| crystal | space group | functional | Bader charge on Pt [e] |
|---|---|---|---|
| half-Heusler HfPtPb | F-43m | r2SCAN meta-GGA | -1.77 |